Simulation summary

Task: estimate the DFT-LDA result for Mn2FeGe3 (space group Cmmm, No. 65).
Answer: calculated E_gap 0.00 eV

Task: estimate the PET-OMat-S (machine-learned potential) result for TiSn2Se3S3 (space group R3) (remark: doubtful: it includes the strain energy of another functional's geometry).
Answer: formation energy per atom -0.57 eV per atom

Task: estimate the HSE06 hybrid DFT result for Cs2TlCl5 (space group I4mm, No. 107).
Answer: lattice constant a 7.910 Å, length of lattice vector c 9.865 Å, crystal density 3.484 g cm⁻³, mean nearest-neighbour (NN) spacing 2.803 Å, minimum first-shell distance around Cl 2.455 Å and maximum first-shell bond length around chlorine 2.545 Å

Q: What does r²SCAN+D3(BJ) give for C24H16 (space group P21) (at 2 GPa)?
A: The effective mass of electrons is 2.29 m0.

Task: estimate the r2SCAN meta-GGA result for Mg2Sc2Li (space group I4/mmm, No. 139) (+2% biaxial strain parallel to (100)) (remark: doubtful: the average over energy may be far from the value at the Fermi level itself, and can even change the other way).
Answer: average DOS within approximately ±0.2 eV of the Fermi level 0.914 states/eV per atom

Task: estimate the SevenNet-l3i5 (machine-learned potential) result for NaInCr2O8 (space group C2/m, No. 12) (remark: without LO-TO splitting).
Answer: top zone-centre optical mode 1029 cm⁻¹

Q: What does PET-OMat-S (machine-learned potential) give for Hf3Al (space group Pm-3n, No. 223)?
A: The compression modulus is 108 GPa.

Task: estimate the PET-OMAD-S (machine-learned potential) result for LiHg2InSe2S2 (space group P-4, No. 81) (+2% biaxial strain parallel to (001)).
Answer: V/N 25.6 Å3/atom

Q: What does HSE06 hybrid DFT give for EuCu2Al (space group R-3m)?
A: The compression modulus is 51 GPa.

Q: What does PET-OMat-S (machine-learned potential) give for Co2Ga2Ge (space group P-3m1, No. 164)?
A: The compression modulus is 140 GPa.

Task: estimate the rev-vdW-DF2 result for VTiNbS6 (space group Cm, No. 8).
Answer: V/N 18.4 Å3/atom

Q: What does r2SCAN meta-GGA give for CoRh4Ni2Cu (space group P4mm, No. 99)?
A: The calculated E_gap is 0.00 eV.

Q: What does r2SCAN meta-GGA give for MnFe2PtNi2 (space group P4mm, No. 99) (remark: doubtful)?
A: The V/N is 12.6 Å3/atom.

Task: estimate the r2SCAN meta-GGA result for SrWF6 (space group C2/m, No. 12).
Answer: calculated E_gap 0.00 eV

Q: What does MS1 give for CaPt2GeSi (space group P4/nmm, No. 129)?
A: The V/N is 17.9 Å3/atom.

Task: estimate the DFT (PBEsol) result for Zr8Ir5RhCo2 (space group Cm, No. 8).
Answer: V/N 17.4 Å3/atom

Q: What does PET-OMAD-S (machine-learned potential) give for Sc3Ni2Cu (space group P-3m1) (-0.8% biaxial strain in the (0001) plane)?
A: The elastic strain energy is 1.265 meV atom⁻¹ and the mean in-plane normal stress in the tension-positive convention is -1.628 GPa.

Q: What does DFT (PBEsol) give for zinc-blende GaN (space group F-43m) (+0.8% uniaxial strain along [110])?
A: The effective mass of electrons is 0.16 m0.
Measurements on unstrained GaN (zincblende, F-43m) find an electron mass of 0.15 m_e.

Q: What does rev-vdW-DF2 give for AgAuS (space group C2/c, No. 15)?
A: The effective mass of electrons is 0.12 m0.

Task: estimate the PBEsol+DMFT result for CsCl-type rhodium aluminide.
Answer: calculated E_gap 0.00 eV

Task: estimate the r2SCAN meta-GGA result for TaCoAl5 (space group P4/mmm, No. 123).
Answer: crystal density 5.882 g cm⁻³, mean nearest-neighbour (NN) spacing 2.515 Å, lattice constant a 4.037 Å, length of lattice vector c 6.492 Å and average distance from the Ta site to its 12 nearest neighbors 2.823 Å

Q: What does MGGAC give for ScBiSe3 (space group P2_1/m, No. 11)?
A: The harmonic average of the effective mass of holes over crystal directions is 0.492 m0.

Q: What does HSE06+D3(BJ) give for C16H15 (space group P-1, No. 2) (under 1.5 GPa) (remark: doubtful: the cell isn't fully relaxed)?
A: The calculated min. direct gap is 1.717 eV.

Task: estimate the r2SCAN meta-GGA result for Cu3AgCd2Si2Se4Te4 (space group C2, No. 5).
Answer: harmonic average of the effective mass of holes over crystal directions 0.275 m0